Formula	Symmetry	Case	Functional	WF [eV]
PdAg2	Pnma	(001) surface, 4.5 Å film	HSE06 hybrid DFT	4.6